B-doped layered hexagonal AlN (8.33% of cation sites, layers held flat), wz (0001) in-plane lattice, ε∥ = -3%, 1 SQS, Al44B4N48 | DFT (PBEsol) (remark: not checked against measurements) | unit-cell dimension a 2.977 Å | cell parameter c 4.953 Å
pair of neutral Zr and Cd atoms in vacuum, lowest-energy spin-unrestricted solution found | scalar-relativistic r²SCAN | total spin squared ⟨S²⟩ at an interatomic distance of 0.3 Å 0.00 | total spin squared ⟨S²⟩ at an interatomic distance of 0.35 Å 6.01 | total spin squared ⟨S²⟩ at an interatomic distance of 0.4 Å 0.00 | total spin squared ⟨S²⟩ at an interatomic distance of 0.45 Å 2.08 | total spin squared ⟨S²⟩ at an interatomic distance of 0.5 Å 12 | total spin squared ⟨S²⟩ at an interatomic distance of 0.6 Å 6.02
amorphous HfO2 with 6.7 OH per nm², reaction O-H* + SiMe2(nBu)(NMe2) → O-SiMe2(nBu)* + HNMe2 (SiMe2(nBu)(NMe2) = butyl(dimethylamino)dimethylsilane), 1.19 nm² cell, gas at 10 Pa | transition-state theory on optB88-vdW//r²SCAN+rVV10 (remark: r2SCAN+rVV10 missed its lab check on sticking probabilities; crowded by its periodic images; one patch of a glass that a learned potential made) | Arrhenius activation energy of the reaction from the adsorbed state at 250 °C 1.05 eV | log10 k_fwd (k_fwd in s⁻¹, adsorbed reactant) at 250 °C 1.8
gas-phase DEA pathway from GaCl3(PH3) to Cl plus a GaCl2(PH3)⁻ ion consisting of weakly bound subunits | ωB97M-V//ωB97X-D3(BJ) (remark: not checked against measurements) | Eth (thermochemical, 0 K) 1.50 eV